Calculated properties

With r2SCAN, we obtain for an O atom (bonded to 1 In and 2 Ga; 2.61 Å from the defect) at interstitial H (charge -1; as H on metal; nearest metals Ga at 1.6 Å, In at 2.1 Å, Ga at 3.0 Å, Ga at 3.0 Å and Ga at 3.3 Å) in amorphous In-Ga-O with In:Ga = 1:5 (remark: not checked against measurements; a learned potential made the glass; usually not the lowest form at this charge; without the cell's charged background, about 0.2 eV higher per unit of positive charge; with the core hole its sign may differ) an O 1s binding energy shift without final-state effects, relative to the O average in the defect-free film of -0.40 eV and an initial-state contribution to the O 1s binding energy shift, referenced to the same atom with no defect present of 0.03 eV.

Calculations on an O atom (bonded to 2 In and 1 Ga; 3.69 Å from the defect) at an O vacancy with one H 2.4 Å away (charge -1; as H on metal; the missing O was bonded to 1 In, 1 Ga and 2 Zn; the metals nearest to the vacant site are In at 1.7 Å, In at 1.9 Å, Ga at 2.5 Å, In at 2.5 Å and In at 3.4 Å) in a-InGaZnO (In:Ga:Zn = 3:2:1) with r2SCAN (remark: not checked against measurements; a learned potential made the glass; it may ionize in a larger cell; metals trap two of the electrons, and in HSE06 such forms are almost never as stable as charge +1; without the cell's charged background, about 0.2 eV higher per unit of positive charge; with the core hole its sign may differ) yield an O 1s binding energy shift without final-state effects, relative to the O average in the defect-free film of 0.12 eV and an initial-state contribution to the O 1s binding energy shift, referenced to the same atom with no defect present of -0.04 eV.

With r2SCAN, we obtain for an O atom (bonded to 1 In and 2 Ga; 3.38 Å from the defect) at an O vacancy (charge 0; the missing O was bonded to 2 In and 1 Ga; nearest metals Ga at 1.4 Å, In at 2.1 Å, In at 2.5 Å, Ga at 2.9 Å and Ga at 3.3 Å) in amorphous In-Ga oxide (In:Ga = 1:2) (remark: not checked against measurements; a learned potential made the glass; with the core hole its sign may differ) an O 1s binding energy shift without final-state effects, relative to the O average in the defect-free film of -0.48 eV and an initial-state contribution to the O 1s binding energy shift, referenced to the same atom with no defect present of 0.09 eV.

With r2SCAN, we obtain for an O atom (bonded to 2 In, 1 Ga and 1 Zn; 3.42 Å from the defect) at interstitial H (charge -1; as H on metal; nearest metals Zn at 1.6 Å, In at 1.9 Å, Ga at 3.4 Å, Zn at 3.5 Å and Zn at 3.5 Å) in a-InGaZnO (In:Ga:Zn = 2:1:2) (remark: not checked against measurements; a learned potential made the glass; usually not the lowest form at this charge; without the cell's charged background, about 0.2 eV higher per unit of positive charge; with the core hole its sign may differ) an O 1s binding energy shift without final-state effects, relative to the O average in the defect-free film of 0.37 eV and an initial-state contribution to the O 1s binding energy shift, referenced to the same atom with no defect present of -0.31 eV.

Calculations on an O atom (bonded to 1 In, 2 Ga and 1 Zn; to 2 Ga and 1 Zn without the defect; 3.16 Å from the defect) at an O vacancy with one H 3.1 Å away (charge -1; as H on metal; the missing O was bonded to 3 Ga; the metals nearest to the vacant site are Ga at 1.6 Å, Ga at 2.3 Å, Ga at 2.6 Å, Ga at 3.0 Å and Zn at 3.2 Å) in amorphous In-Ga-Zn oxide (In:Ga:Zn = 1:4:1) with r2SCAN (remark: not checked against measurements; a learned potential made the glass; it may ionize in a larger cell; metals trap two of the electrons, and in HSE06 such forms are almost never as stable as charge +1; includes a lasting rearrangement of the glass; without the cell's charged background, about 0.2 eV higher per unit of positive charge; with the core hole its sign may differ) yield an O 1s binding energy shift without final-state effects, relative to the O average in the defect-free film of -0.03 eV and an initial-state contribution to the O 1s binding energy shift, referenced to the same atom with no defect present of -0.30 eV.

Calculations on an O atom (bonded to 1 In, 1 Ga and 2 Zn; 3.25 Å from the defect) at an O vacancy (charge +2; the missing O was bonded to 1 In, 1 Ga and 2 Zn; nearest metals Zn at 2.1 Å, Zn at 2.3 Å, Ga at 2.3 Å, In at 2.6 Å and Ga at 2.9 Å) in amorphous In-Ga-Zn oxide (In:Ga:Zn = 1:1:4) with r2SCAN (remark: not checked against measurements; a learned potential made the glass; without the cell's charged background, about 0.2 eV higher per unit of positive charge; with the core hole its sign may differ) yield an O 1s binding energy shift without final-state effects, relative to the O average in the defect-free film of 0.56 eV and an initial-state contribution to the O 1s binding energy shift, referenced to the same atom with no defect present of 0.28 eV.

With r2SCAN, we obtain for an O atom (bonded to 1 In and 3 Zn; 3.42 Å from the defect) at an O vacancy holding one H (charge +1; as H on metal; the missing O was bonded to 3 Zn; nearest metals Zn at 1.7 Å, Zn at 1.8 Å, Zn at 2.7 Å, Zn at 2.9 Å and Zn at 3.2 Å) in amorphous In-Zn-O with In:Zn = 1:2 (remark: not checked against measurements; a learned potential made the glass; without the cell's charged background, about 0.2 eV higher per unit of positive charge; with the core hole its sign may differ) an O 1s binding energy shift without final-state effects, relative to the O average in the defect-free film of 0.29 eV and an initial-state contribution to the O 1s binding energy shift, referenced to the same atom with no defect present of -0.01 eV.

Calculations on an O atom (bonded to 3 Ga; 2.95 Å from the defect) at an O vacancy with one H 2.2 Å away (charge -1; as H on metal; the missing O was bonded to 2 Ga and 1 Zn; the metals nearest to the vacant site are Ga at 1.6 Å, Ga at 1.7 Å, Zn at 2.4 Å, Ga at 3.0 Å and Ga at 3.1 Å) in amorphous Ga-Zn-O with Ga:Zn = 5:1 with r2SCAN (remark: not checked against measurements; a learned potential made the glass; metals trap two of the electrons; without the cell's charged background, about 0.2 eV higher per unit of positive charge; with the core hole its sign may differ) yield an O 1s binding energy shift without final-state effects, relative to the O average in the defect-free film of -0.39 eV and an initial-state contribution to the O 1s binding energy shift, referenced to the same atom with no defect present of -0.07 eV.

Calculations on an O atom (neighbours In at 2.10 Å (which has 5 O), In at 2.15 Å (3 O), In at 2.20 Å (6 O); 3.15 Å from the defect) at an O vacancy (charge 0; the missing O was bonded to 3 In; nearest metals In at 1.6 Å, In at 2.0 Å, In at 2.4 Å, Zn at 3.1 Å and In at 3.5 Å) in amorphous In-Zn oxide (In:Zn = 2:1) with r2SCAN (remark: not checked against measurements; a learned potential made the glass; with the core hole its sign may differ) yield an O 1s binding energy shift without final-state effects, relative to the O average in the defect-free film of 0.08 eV and an initial-state contribution to the O 1s binding energy shift, referenced to the same atom with no defect present of 0.72 eV.

Calculations on an O atom (bonded to 4 In; 3.13 Å from the defect) at an O vacancy with one H 2.7 Å away (charge -1; as H on metal; the missing O was bonded to 2 In and 1 Ga; the metals nearest to the vacant site are In at 1.5 Å, Ga at 1.7 Å, In at 2.9 Å, Zn at 3.2 Å and In at 3.3 Å) in a-InGaZnO (In:Ga:Zn = 3:1:1) with r2SCAN (remark: not checked against measurements; a learned potential made the glass; metals trap two of the electrons, and in HSE06 such forms are almost never as stable as charge +1; includes a lasting rearrangement of the glass; without the cell's charged background, about 0.2 eV higher per unit of positive charge; with the core hole its sign may differ) yield an O 1s binding energy shift without final-state effects, relative to the O average in the defect-free film of 0.67 eV and an initial-state contribution to the O 1s binding energy shift, referenced to the same atom with no defect present of -0.03 eV.

Calculations on an O atom (bonded to 1 In and 3 Zn; 3.11 Å from the defect) at interstitial H (charge -1; as H on metal; nearest metals Zn at 1.6 Å, Zn at 1.9 Å, Ga at 2.5 Å, Zn at 2.6 Å and Ga at 3.0 Å) in a-InGaZnO (In:Ga:Zn = 1:1:2) with r2SCAN (remark: not checked against measurements; a learned potential made the glass; usually not the lowest form at this charge; without the cell's charged background, about 0.2 eV higher per unit of positive charge; with the core hole its sign may differ) yield an O 1s binding energy shift without final-state effects, relative to the O average in the defect-free film of -0.08 eV and an initial-state contribution to the O 1s binding energy shift, referenced to the same atom with no defect present of 0.09 eV.

Calculations on an O atom (bonded to 2 Ga and 1 Zn; 2.20 Å from the defect) at interstitial H (charge -1; as a hydroxyl; nearest metals Ga at 2.5 Å, Zn at 2.5 Å, Zn at 2.5 Å, Ga at 3.0 Å and Ga at 3.0 Å) in amorphous Ga-Zn-O with Ga:Zn = 2:1 with r2SCAN (remark: not checked against measurements; a learned potential made the glass; metals trap two of the electrons; includes a lasting rearrangement of the glass; without the cell's charged background, about 0.2 eV higher per unit of positive charge; with the core hole its sign may differ) yield an O 1s binding energy shift without final-state effects, relative to the O average in the defect-free film of -0.04 eV and an initial-state contribution to the O 1s binding energy shift, referenced to the same atom with no defect present of 0.30 eV.